First-principles data

Calculations on a Ga DB (As_2O back-bonded) near Al₂O₃/GaAs(001) with Ga termination (0.8 Å into the GaAs from interface 1, the upper cation-terminated (001) face of GaAs against Al2O3, total charge 0, reaction: Ga-H + H′2 → Ga-H′ + HH′) with RPBE (remark: one path at one site in one model; a doubtful saddle; no saddle lies above both ends; not checked against measurements) yield a ΔETS relative to a lone neutral passivated DB and H₂ gas of 2.00 eV. Calculations on the CH₃CHC(O)CHC + O → CH₂CHC(O)CHC + OH reaction with all species adsorbed on Ru(0001) with optB88-vdW//rev-vdW-DF2 (remark: not checked against measurements) yield a reaction energy with each species adsorbed separately of 0.38 eV. With r2SCAN with HSE06 band edges, we obtain for N at an interstitial site in alpha-quartz silicon dioxide (space group #154) (remark: a lower state may be missing; a further charge may be stable) a lowest value of q among the stable charge states of -3 e. Calculations on an O vacancy with added N near the interface of amorphous Al2O3 on amorphous InGa3Zn2O8 (0.7 Å into the amorphous Al2O3 from interface 1) with hybrid DFT (HSE06) (remark: one site in one model; the glass itself may hold the carrier; this method missed its lab check) yield a 0/-1 trap level above the valence band edge of amorphous InGa₃Zn₂O₈ of 2.13 eV. With HSE06 (relaxed in HSE06), we obtain for one extra H2O molecule (intact or dissociated into two OH groups) in low-density a-InGaZnO₄ (4.75 g/cm³) (remark: a learned potential made the glass; not checked against measurements, and a related check on crystals missed) a standard deviation over sites beside voids of the energy as two hydroxyls less that as the whole molecule of 0.28 eV. Calculations on the gas-phase ion-pair formation e⁻ + AlH3(NCMe) → AlH2(NCMe)⁺ + H⁻ + e⁻ (NCMe: acetonitrile) with PBE0-D3(BJ)//ωB97X-D3(BJ) (remark: not checked against measurements) yield a 0 K thermochemical limit for the reaction of 8.15 eV. With harmonic transition-state theory on r2SCAN+rVV10//rev-vdW-DF2, we obtain for the reaction Ti(NH3)Cl4* → TiCl4* + NH3* on N/Ti-terminated TiN(100) (remark: the same calculation in rev-vdW-DF2 missed its lab check on barriers; a lower minimum than the products' lies just after the saddle; only an estimate, as no saddle converged) a log10 of the backward rate constant in site⁻¹ s⁻¹ at 300 °C and unit coverages of 7.5. With hybrid DFT (HSE06), we obtain for a complex of H at an interstitial site and F at an interstitial site in monoclinic hafnium dioxide (total magnetic moment 1 μB for q = -1 and 0 μB for q = -2, metastable configuration at q = -1) (remark: one charge is never the lowest (negative U); the pair isn't bound at some charges; such values missed their lab check) an E(q = -1, Req of q = -2) − E(q = -1, Req of q = -1) of 1.62 eV, a mean number of phonons emitted (Huang–Rhys factor) on relaxing in charge state -1 from the charge -2 geometry of 46, an effective phonon energy ħΩ in charge state -1, along the -1/-2 configuration coordinate of 31 meV, an E(q = -2, Req of q = -1) − E(q = -2, Req of q = -2) of 2.12 eV, a mean number of phonons emitted (Huang–Rhys factor) on relaxing in charge state -2 from the charge -1 geometry of 51 and an effective phonon energy ħΩ in charge state -2, along the -1/-2 configuration coordinate of 39 meV.